DFT results

At the rMS-RPBEl level, YPd<sub>2</sub>Zn (space group Pmma) shows a formation energy from the elements of -0.69 eV per atom.
According to PET-MAD-S 1.6 (machine-learned potential), Hf2TiBi (space group Cmcm) has a bulk modulus K of 83 GPa.
According to LDA+U, V2O (space group P-3m1) (on the lattice of Ti2O) has a mean density of states in a window of roughly ±0.2 eV centred on E<sub>F</sub> of 0.963 states/eV per atom and an average electron speed at the Fermi level of 2.291 10⁵ m/s.
According to r2SCAN, Hf<sub>4</sub>CoP (space group P4/mcc) (ε_[001] = -0.75%, uniaxial) has a V/N of 17.6 Å³ per atom.
At the r2SCAN level, BeZn3TeS3 (space group R3m) shows an a-axis length of 7.685 Å, a c of 9.497 Å, a density ρ of 4.399 g/cm3 and an average nearest-neighbor distance of 2.266 Å.
At the PET-MAD-S 1.6+D3(BJ) (machine-learned potential) level, LaAg2O4 (space group I41/a) shows a V/N of 13.5 Å³ per atom.
At the r2SCAN level, Mg<sub>2</sub>AuInS<sub>4</sub> (space group I-42m) (biaxial ε<sub>∥</sub> = +3%, (001) plane) shows a direction-averaged hole mass m<sub>h</sub> (harmonic mean) of 2.698 mₑ, a strain energy of 6.520 meV atom⁻¹ and an average in-plane normal stress (+ tensile, − compressive) of 1.484 GPa.
At the SevenNet-l3i5 (machine-learned potential) level, BiGa<sub>2</sub>AlN<sub>4</sub> (space group I-4) shows a formation energy from the elements of -0.28 eV per atom.